Computed values

PbSc2Te3Se (space group Pnma) by r2SCAN meta-GGA => volume 30 Å³/atom
tetragonal ThPa2Te2 (space group I4/mmm, #139) by r²SCAN+rVV10 => volume 26 Å³/atom
monoclinic Cs2BiVO6 (space group P2_1/m, #11) by r2SCAN meta-GGA => volume 20 Å³/atom
rhombohedral LiInGaGeAs (space group R3m, #160) by r²SCAN+rVV10 => volume 22 Å³/atom